DFT results

r²SCAN predicts that Ba7Sr6Hg(O2)14 [P-1] has a net magnetic moment μ of 0.00 μB/atom.
r²SCAN predicts that Zn3Re4O17 [P-3m1] has a net magnetic moment μ of 0.00 μB/atom.
r2SCAN+rVV10 gives CsSiCl2F3 [C2] a net magnetic moment μ of 0.00 μB/atom.
GGA-PBEsol predicts that IrPb [P6_3/mmc] has a net magnetic moment μ of 0.00 μB/atom.
r²SCAN predicts that Sr15LaCr15PaO64 [P-4] has a net magnetic moment μ of 0.00 μB/atom.
r2SCAN+rVV10 predicts that Na2HgF4 [Fd-3m] has a net magnetic moment μ of 0.00 μB/atom.
r²SCAN gives Th3MnSi5 [P-62c] a net magnetic moment μ of 0.00 μB/atom.
GGA-PBEsol predicts that Lu3Y3MoAs2 [P-62m] has a net magnetic moment μ of 0.00 μB/atom.
r²SCAN predicts that Be31InTe32 [P-43m] has a net magnetic moment μ of 0.00 μB/atom.
GGA-PBEsol gives cubic BaSnO3 [Pm-3m] a net magnetic moment μ of 0.00 μB/atom.
r²SCAN gives Ca3In2P4 [C2/c] a net magnetic moment μ of 0.00 μB/atom.
r²SCAN predicts that Sr2CaAl2N4 [C2/c] has a net magnetic moment μ of 0.00 μB/atom.
r²SCAN predicts that Tl2Mg12Cd4InAlSe18 [Pm] has a net magnetic moment μ of 0.00 μB/atom.
r²SCAN gives TiO(SO4)·H2O [P-1] a net magnetic moment μ of 0.00 μB/atom.
r²SCAN gives Ta3Be2B4 [C2/m] a net magnetic moment μ of 0.00 μB/atom.
r²SCAN predicts that ZrGaSi [Cmcm] has a net magnetic moment μ of 0.00 μB/atom.